First-principles data

crystal, symmetry, functional, enthalpy of formation [eV/atom]
CoC6N6H3, P-31m, HSE06, 0.30